First-principles data

| crystal | symmetry | theory | result |
|---|---|---|---|
| monoclinic Sr6PN2I3 | C2/m | r2SCAN+rVV10 | nearest neighbours (Sr–N) 2.67 Å; nearest neighbours (Sr–P) 2.95 Å; nearest neighbours (Sr–I) 3.33 Å |
| Cs2Hg2ThS5 | P2/c | r2SCAN+rVV10 | nearest neighbours (Hg–S) 2.38 Å; nearest neighbours (Th–S) 2.80 Å; nearest neighbours (Cs–S) 3.44 Å |
| monoclinic TaNiRu | Cm | r²SCAN | nearest neighbours (Ni–Ni) 2.52 Å; nearest neighbours (Ta–Ni) 2.54 Å; nearest neighbours (Ni–Ru) 2.57 Å |
| rhombohedral Rb2Zn3AcF12 | R-3m | r²SCAN | nearest neighbours (Zn–F) 1.93 Å; nearest neighbours (Ac–F) 2.56 Å; nearest neighbours (Rb–F) 2.70 Å |